cubic ordered Cd0.75Zn0.25Se (#215), neutral zinc antisite on the cadmium site, 32-atom cell
functional: HSE
calculated maximum bandgap in the neighbourhood of the Fermi energy: 1.659 eV
calculated energy gap between occupied and unoccupied states: 1.659 eV

hexagonal Y2NbIr3 intermetallic (#194), scandium replacing niobium, 1 in 6
functional: HSE
DOS near EF (about ±0.4 eV): 0.487 states/eV per atom

cubic perovskite barium tin oxide
functional: r2SCAN+D3(BJ)
calculated maximum bandgap in the neighbourhood of the Fermi energy: 1.565 eV
calculated energy gap between occupied and unoccupied states: 1.565 eV
measured: band gap 3.1 eV (perovskite)

trigonal TlMnSbI6 (#149)
functional: HSE
largest atomic spin magnetic moment: 4.704 Bohr magnetons

cubic Ir3Rh intermetallic (#221), (111) surface plane, 8.8 Å film
functional: GGA-PBEsol
surface energy: 2.61 J/m²

monoclinic PdAuSn6Sb2 (palladium gold tin antimonide) (#5)
functional: HSE
remark: doubtful
DOS near EF (about ±0.2 eV): 0.348 states/eV per atom

trigonal BaOsFeO6 (barium osmium iron oxide) (#149)
functional: r2SCAN+rVV10
DOS near EF (about ±0.4 eV): 0.389 states/eV per atom
spin polarisation in the vicinity of the Fermi level: -60.70 %
largest atomic spin magnetic moment: 1.473 Bohr magnetons

orthorhombic Ca2Rh4NiB4 (calcium rhodium nickel boride) (#69), hafnium replacing calcium, 1 in 8
functional: r2SCAN+SOC
remark: doubtful: it includes the strain energy of another functional's geometry
substitution energy: 0.76 eV

LaMn2BSi2 (P4/mmm), neutral Si-on-Mn antisite, 24-atom cell
functional: r²SCAN
DOS near EF (about ±0.4 eV): 0.430 states/eV per atom
spin polarisation in the vicinity of the Fermi level: -9.59 %
total spin moment ms of the cell: 15.81 Bohr magnetons
largest atomic spin magnetic moment: 2.489 Bohr magnetons

(100)-oriented monoclinic Sc5AsSe5 surface (#12), 11.4 Å film
functional: GGA-PBEsol
surface energy: 1.35 J/m²

orthorhombic Ti2NbIn intermetallic (#63), (001) surface plane, 7.1 Å film
functional: AM05
E_vac − EF: 3.90 eV

Zr2Co2Al (Immm)
functional: GGA-PBEsol
volume: 15.5 Å^3/atom

Cd4SSe2Te (R3m), neutral F interstitial, 48-atom cell, from the pure elements
functional: r²SCAN
defect formation enthalpy ΔHf: -2.12 eV

orthorhombic Co2Pd6Ni intermetallic (#69), (100) surface plane, 3.8 Å film
functional: HSE
remark: doubtful: it includes the strain energy of another functional's geometry
surface energy: 1.57 J/m²

monoclinic Hf2SnSe5Te (#8)
functional: LDA
DOS near EF (about ±0.2 eV): 0.196 states/eV per atom

Ti6CSb2 (Fm-3m), (101) surface, 4.8 Å film
functional: r²SCAN
E_vac − EF: 4.07 eV